{"formula": "Ca6PN2Br3", "sg": "C2/m, no. 12", "xc": "r²SCAN", "Bader volume averaged over Ca sites [Å³]": 13.8, "Bader volume averaged over P sites [Å³]": 36.0, "Bader volume averaged over N sites [Å³]": 22.6, "Bader volume averaged over Br sites [Å³]": 35.5}
{"formula": "TiNbB2 (titanium niobium boride)", "sg": "Amm2, no. 38", "xc": "r²SCAN", "Bader volume averaged over Ti sites [Å³]": 9.3, "Bader volume averaged over Nb sites [Å³]": 13.8, "Bader volume averaged over B sites [Å³]": 10.4}